Calculated properties

ordered Cs₀.₅K₁.₅LiSb in Pm, no. 6
functional: hybrid DFT (HSE06)
average distance from K to its 13 nearest neighbors: 3.962 Å
average distance from Cs to its 13 nearest neighbors: 3.964 Å